First-principles data

compound; system; method; remark; result
amorphous SiO2 surface with 4.1 OH groups per nm²; "band of the bend of OH bonded to Si (mixed with the Si-O stretch of OH bonded to Si; motion of the slab's own bonds; the highest in wavenumber of 3 such; 2 modes per cell) at the reacting site before the step O-H* + O-Si(nPr)Cl2* → (O)2Si(nPr)Cl* + HCl (earlier: Si(nPr)Cl3 binds at O-H and loses Cl as HCl), computational cell 1.5 nm² in area"; DFT-PBEsol; "not checked against measurements; one small patch, and a learned potential made the glass; rough, from few k-points"; infrared intensity (per cell, summed over both in-plane directions) 180 km/mol
reactant-side complex along the gas-phase abstraction path from RhH(PF3)4 + NH2 to Rh(PF3)4 + NH3; doublet state; ωB97X-D3(BJ); -; "entropy at 298 K and 1 bar relative to the separated reactants -95.7 J/(mol K); total Hirshfeld charge on the first reactant's atoms -0.05 e; net spin population on the first reactant's atoms 0.01"
lithium and tantalum co-doped zinc blende GaN, 4.17 at.% Li and 4.17 at.% Ta on the cation sublattice; fully relaxed, single Ga44Li2Ta2N48 SQS; r2SCAN+rVV10; -; volume per cation site 22.89 Å³
amorphous In-Ga-Zn oxide (In:Ga:Zn = 1:4:1); "O atom (bonded to 1 In and 2 Ga; 2.69 Å from the defect) at an O vacancy with one H 2.0 Å away (charge -1; as H on metal; the missing O was bonded to 1 In and 2 Ga; the metals nearest to the vacant site are Ga at 1.5 Å, In at 1.6 Å, Ga at 2.3 Å, Ga at 3.3 Å and Zn at 3.6 Å)"; DFT (r2SCAN); "such values missed their lab check; a learned potential made the glass; metals trap two of the electrons, and in HSE06 such forms are almost never as stable as charge +1"; "quadrupole coupling C_Q of ¹⁷O 4.41 MHz; field-gradient asymmetry η 0.57"
adsorbate-free anatase TiO2(101); band of the Mo-O stretch of O bonded to Mo and Ti (one mode per cell) at the reacting site before the step MoO2Cl* → MoO2* + Cl* (earlier: MoO2Cl2 dissociates at its bond to Cl), computational cell 1.2 nm² in area; rev-vdW-DF2; -; mean length of the stretching bonds 1.758 Å
Ga-Zn-O in the amorphous phase (Ga:Zn at. ratio 1:2); "Zn atom (bonded to 4 O; 3.09 Å from the defect) at interstitial H (charge +1; as a hydroxyl; nearest metals Zn at 2.5 Å, Zn at 2.5 Å, Zn at 2.5 Å, Zn at 2.8 Å and Zn at 2.8 Å)"; DFT (r2SCAN); "not checked against measurements; a learned potential made the glass; without the cell's charged background, about 0.2 eV higher per unit of positive charge; with the core hole its sign may differ"; "initial-state Zn 1s binding-energy shift (relative to its element's mean in the defect-free film) 0.37 eV; initial-state Zn 1s binding-energy shift (relative to the same atom without the defect) 0.35 eV"
LaCl3 (10-10) surface; reaction LaI* + Cl* + HI(g) → LaI2* + HCl(g) at a top La atom (originally bonded to 8 Cl), periodic surface cell, 1.96 nm² in area; HSE06-D3(BJ)//r2SCAN+rVV10; not checked against measurements; reaction energy of the ligand's uptake -0.18 eV
vacant Si site near the boundary between Si2N2O and a Si(001) substrate; Δz = 5.2 Å into Si from interface 1, site with coordination 4 (all Si); hybrid DFT (HSE06); "one site in one model; this method missed its lab check"; isotropic Si-29 hyperfine coupling of the atom with the most spin (charge state +1) -199.7 MHz